DFT results

- gaseous Cr(CO)5(NH3)⁺, doublet, cation of: amminepentacarbonylchromium: ωB97X-D3(BJ) θ_max(C–Cr–N) 179 °